{"formula": "TiGa3 on H-terminated diamond(001)", "xc": "r2SCAN", "interfacial energy per unit area (γ_int) [J m⁻²]": 1.47}
{"formula": "hexagonal InGaO3(0001) deposited on orthorhombic LaInO3(110)", "xc": "r2SCAN+rVV10", "work of separation W_sep [J m⁻²]": 2.31, "shortest distance across the interface [Å]": 1.80, "interface dipole potential step ΔV [eV]": -0.33}
{"formula": "tetragonal CuGaSe2(110)/cubic ZnSe(110) heterointerface", "expt.": "the interface of ZnSe with CuGaSe2: valence band offset = 0.6 eV (in size, core-level XPS)", "xc": "r2SCAN+rVV10", "hole barrier from CuGaSe2 into ZnSe [eV]": 0.97}
{"formula": "amorphous ZrO2/crystalline Ti3Zn interface, interfacial oxygen 2 nm⁻²", "xc": "r2SCAN", "remark": "a learned potential made the glass", "work function of the separated electrode [eV]": 3.904, "unrelaxed work of adhesion [J m⁻²]": 4.484}
{"formula": "amorphous HfO2/crystalline VZrN2 interface", "xc": "r2SCAN with HSE06 band edges", "remark": "a learned potential made the glass; doubtful", "p-type Schottky barrier [eV]": 4.289}
{"formula": "cubic LaCd(100) deposited on stannite Cu2CdSnTe4(001)", "xc": "r2SCAN+rVV10", "remark": "this method failed a lab check: work of separation", "work of separation W_sep [J m⁻²]": 2.43}
{"formula": "amorphous Al2O3/crystalline HfTaC2 interface, interfacial oxygen 4.5 nm⁻²", "xc": "r2SCAN", "remark": "a learned potential made the glass; this method failed its lab check", "EWF [eV]": 3.853}
{"formula": "Ia-3 Y2O3(110) on R-3c LaAlO3(11-20)", "xc": "r2SCAN+rVV10", "work of separation W_sep [J m⁻²]": 2.32, "shortest distance across the interface [Å]": 1.87, "interface dipole potential step ΔV [eV]": -1.26}
{"formula": "AlAs0.875Sb0.125/Ge on Ge(110)", "xc": "HSE06+SOC", "hole barrier from AlAs0.875Sb0.125 into Ge [eV]": -0.951, "computed bandgap of AlAs0.875Sb0.125 [eV]": 1.596, "computed bandgap of Ge [eV]": 0.716}
{"formula": "tetragonal CuInSe2(101)/monoclinic InTaO4(010) heterointerface", "xc": "r2SCAN+rVV10 with HSE06 band edges", "hole barrier from CuInSe2 into InTaO4 [eV]": 3.25, "electron barrier from InTaO4 into CuInSe2 [eV]": -1.36}
{"formula": "Ba(110) on a B-terminated VB2(0001) substrate", "xc": "r2SCAN+rVV10", "work of separation W_sep [J m⁻²]": 2.89, "min(W_sep, 2γ_metal) [J m⁻²]": 0.80, "Young contact angle θ_Y [degrees]": 0, "interfacial separation [Å]": 2.39}
{"formula": "RuAl(110) on a V-terminated VB2(0001) substrate", "xc": "r2SCAN+rVV10", "work of separation W_sep [J m⁻²]": 5.29, "min(W_sep, 2γ_metal) [J m⁻²]": 5.29, "Young contact angle θ_Y [degrees]": 17, "interfacial separation [Å]": 2.16}
{"formula": "rhombohedral Al2O3(01-12)/trigonal GeO2(10-11) heterointerface", "xc": "r2SCAN+rVV10 with HSE06 band edges", "hole barrier from Al2O3 into GeO2 [eV]": 0.60, "electron barrier from GeO2 into Al2O3 [eV]": 3.37}
{"formula": "4H-SiC covered by amorphous Y0.8Ba0.2O1.4", "xc": "dielectric-dependent PBE0", "remark": "a learned potential made the glass", "computed E_g (insulator) [eV]": 5.298}
{"formula": "cubic CaSe(100)/tetragonal AgInSe2(101) heterointerface", "xc": "r2SCAN+rVV10 with HSE06 band edges", "hole barrier from CaSe into AgInSe2 [eV]": -0.09, "electron barrier from AgInSe2 into CaSe [eV]": 1.87}
{"formula": "hexagonal Pd2Si(11-21) deposited on perovskite YScO3(110)", "xc": "r2SCAN+rVV10", "shortest distance across the interface [Å]": 1.66, "interface dipole potential step ΔV [eV]": 2.44}